| crystal | symmetry | method | result |
|---|---|---|---|
| Ti4AuC2Sb | #187 | r²SCAN | 5s orbital population per Sb atom (occupied states) 1.6; EF-referenced center of mass of the occupied Sb 5s partial DOS -10.40 eV; 5p orbital population per Sb atom (occupied states) 3.5 |
| C6H16In2N2Se5 | #15 | r²SCAN+rVV10 | 5p orbital population per In atom (occupied states) 1.4; DOS-weighted average of E − E_VBM over occupied In 5p states -3.74 eV; 2p orbital population per C atom (occupied states) 3.0; DOS-weighted average of E − E_VBM over occupied C 2p states -5.59 eV; 4p orbital population per Se atom (occupied states) 4.6; DOS-weighted average of E − E_VBM over occupied Se 4p states -1.51 eV |
| Ba6IrAg2Au | #14 | r²SCAN | 5p orbital population per Ba atom (occupied states) 6.0; EF-referenced center of mass of the occupied Ba 5p partial DOS -14.20 eV; 5d orbital population per Ir atom (occupied states) 8.9; EF-referenced center of mass of the occupied Ir 5d partial DOS -1.94 eV; 4d orbital population per Ag atom (occupied states) 9.9; EF-referenced center of mass of the occupied Ag 4d partial DOS -4.74 eV |
| C13H9IN2O2 | #2 | r²SCAN+rVV10 | 2p orbital population per C atom (occupied states) 2.8; DOS-weighted average of E − E_VBM over occupied C 2p states -4.77 eV; 1s orbital population per H atom (occupied states) 0.7; DOS-weighted average of E − E_VBM over occupied H 1s states -5.80 eV; 2p orbital population per O atom (occupied states) 4.4; DOS-weighted average of E − E_VBM over occupied O 2p states -3.84 eV |
| PbTh(AsO4)2 | #12 | r²SCAN | 6s orbital population per Pb atom (occupied states) 1.9; DOS-weighted average of E − E_VBM over occupied Pb 6s states -4.78 eV; 6p orbital population per Pb atom (occupied states) 0.7; DOS-weighted average of E − E_VBM over occupied Pb 6p states -2.87 eV; 6d orbital population per Th atom (occupied states) 1.3; DOS-weighted average of E − E_VBM over occupied Th 6d states -3.47 eV |
| Ti3MoZn2 | #123 | r²SCAN | 3d orbital population per Ti atom (occupied states) 3.0; EF-referenced center of mass of the occupied Ti 3d partial DOS -1.42 eV; 4d orbital population per Mo atom (occupied states) 5.6; EF-referenced center of mass of the occupied Mo 4d partial DOS -1.78 eV; 3d orbital population per Zn atom (occupied states) 9.9; EF-referenced center of mass of the occupied Zn 3d partial DOS -7.19 eV |
| La5Ru2Te2 | Cmce | r²SCAN+rVV10 | 5d orbital population per La atom (occupied states) 2.1; EF-referenced center of mass of the occupied La 5d partial DOS -2.23 eV; 4f orbital population per La atom (occupied states) 0.2; EF-referenced center of mass of the occupied La 4f partial DOS -1.65 eV; 4d orbital population per Ru atom (occupied states) 7.4; EF-referenced center of mass of the occupied Ru 4d partial DOS -1.85 eV |
| AuGeTe | #1 | r²SCAN+rVV10 | 5d orbital population per Au atom (occupied states) 9.6; EF-referenced center of mass of the occupied Au 5d partial DOS -4.80 eV; 4s orbital population per Ge atom (occupied states) 1.6; EF-referenced center of mass of the occupied Ge 4s partial DOS -9.01 eV; 4p orbital population per Ge atom (occupied states) 2.5; 5s orbital population per Te atom (occupied states) 1.8 |
| KNi2P2 | #12 | r²SCAN | 3p orbital population per K atom (occupied states) 6.0; EF-referenced center of mass of the occupied K 3p partial DOS -15.01 eV; 3d orbital population per Ni atom (occupied states) 8.9; EF-referenced center of mass of the occupied Ni 3d partial DOS -2.66 eV; 3p orbital population per P atom (occupied states) 3.9; EF-referenced center of mass of the occupied P 3p partial DOS -4.31 eV |
| CaAl | Cmcm | r²SCAN | 3p orbital population per Al atom (occupied states) 2.9; EF-referenced center of mass of the occupied Al 3p partial DOS -1.73 eV |
| Y2PdGa10 | #139 | r²SCAN | 4d orbital population per Y atom (occupied states) 2.0; EF-referenced center of mass of the occupied Y 4d partial DOS -2.89 eV; 4d orbital population per Pd atom (occupied states) 9.2; EF-referenced center of mass of the occupied Pd 4d partial DOS -4.39 eV; 4s orbital population per Ga atom (occupied states) 1.0; EF-referenced center of mass of the occupied Ga 4s partial DOS -7.19 eV |
| Sc3InO2 | #59 | r²SCAN | 3d orbital population per Sc atom (occupied states) 1.5; EF-referenced center of mass of the occupied Sc 3d partial DOS -3.56 eV; 5s orbital population per In atom (occupied states) 1.3; EF-referenced center of mass of the occupied In 5s partial DOS -5.89 eV; 5p orbital population per In atom (occupied states) 2.8; EF-referenced center of mass of the occupied In 5p partial DOS -1.89 eV |
| RbK2AsO4 | I-42m | r²SCAN | 4p orbital population per As atom (occupied states) 1.2; DOS-weighted average of E − E_VBM over occupied As 4p states -3.62 eV; 2p orbital population per O atom (occupied states) 5.1; DOS-weighted average of E − E_VBM over occupied O 2p states -1.39 eV |
| YBi3O4Cl4 | #25 | r²SCAN+rVV10 | 2p orbital population per O atom (occupied states) 5.0; DOS-weighted average of E − E_VBM over occupied O 2p states -2.44 eV; 3p orbital population per Cl atom (occupied states) 5.5; DOS-weighted average of E − E_VBM over occupied Cl 3p states -1.71 eV |
| SrSnSe2 | #31 | r²SCAN+rVV10 | 5s orbital population per Sn atom (occupied states) 1.9; DOS-weighted average of E − E_VBM over occupied Sn 5s states -5.96 eV; 5p orbital population per Sn atom (occupied states) 1.7; 4p orbital population per Se atom (occupied states) 5.0; DOS-weighted average of E − E_VBM over occupied Se 4p states -2.71 eV |
| Sc6Pd5Zn | #65 | r²SCAN | 3d orbital population per Sc atom (occupied states) 1.8; EF-referenced center of mass of the occupied Sc 3d partial DOS -2.27 eV; 4d orbital population per Pd atom (occupied states) 9.3; EF-referenced center of mass of the occupied Pd 4d partial DOS -3.69 eV; 3d orbital population per Zn atom (occupied states) 9.9; EF-referenced center of mass of the occupied Zn 3d partial DOS -7.45 eV |
| C22H16Cl2CuN8O8 | P-1 | r²SCAN+rVV10 | 3d orbital population per Cu atom (occupied states) 9.3; DOS-weighted average of E − E_VBM over occupied Cu 3d states -2.12 eV; 2p orbital population per C atom (occupied states) 2.7; DOS-weighted average of E − E_VBM over occupied C 2p states -5.32 eV; 2p orbital population per O atom (occupied states) 4.7; DOS-weighted average of E − E_VBM over occupied O 2p states -3.49 eV |
| Mn4Co8Al3Ge | #166 | r²SCAN | 3d orbital population per Mn atom (occupied states) 5.8; EF-referenced center of mass of the occupied Mn 3d partial DOS -2.20 eV; 3d orbital population per Co atom (occupied states) 8.0; EF-referenced center of mass of the occupied Co 3d partial DOS -1.72 eV; 3p orbital population per Al atom (occupied states) 2.6; EF-referenced center of mass of the occupied Al 3p partial DOS -3.52 eV |
| Ba3Si2As4 | #15 | r²SCAN+rVV10 | 5p orbital population per Ba atom (occupied states) 6.0; DOS-weighted average of E − E_VBM over occupied Ba 5p states -13.39 eV; 3p orbital population per Si atom (occupied states) 2.6; 4s orbital population per As atom (occupied states) 1.7; DOS-weighted average of E − E_VBM over occupied As 4s states -10.07 eV; 4p orbital population per As atom (occupied states) 4.3 |
| Y8AuIn3 | P63mc | r²SCAN | 4d orbital population per Y atom (occupied states) 2.0; EF-referenced center of mass of the occupied Y 4d partial DOS -1.71 eV; 5d orbital population per Au atom (occupied states) 9.5; EF-referenced center of mass of the occupied Au 5d partial DOS -5.31 eV; 5s orbital population per In atom (occupied states) 1.2; EF-referenced center of mass of the occupied In 5s partial DOS -5.91 eV |
| CdZn2(BO3)2 | P1 | r²SCAN | 2p orbital population per O atom (occupied states) 5.1; DOS-weighted average of E − E_VBM over occupied O 2p states -3.25 eV |
| CsSbClF3 | #121 | r²SCAN | 3p orbital population per Cl atom (occupied states) 5.6; DOS-weighted average of E − E_VBM over occupied Cl 3p states -1.52 eV; 2p orbital population per F atom (occupied states) 5.6; DOS-weighted average of E − E_VBM over occupied F 2p states -3.98 eV |
| Zr2NiZn16 | #160 | r²SCAN | 4d orbital population per Zr atom (occupied states) 3.8; EF-referenced center of mass of the occupied Zr 4d partial DOS -1.86 eV; 3d orbital population per Ni atom (occupied states) 9.1; EF-referenced center of mass of the occupied Ni 3d partial DOS -1.57 eV; 3d orbital population per Zn atom (occupied states) 10; EF-referenced center of mass of the occupied Zn 3d partial DOS -7.85 eV |
| FeTaTe4 | #31 | r²SCAN+rVV10 | 5p orbital population per Te atom (occupied states) 4.2; EF-referenced center of mass of the occupied Te 5p partial DOS -3.37 eV |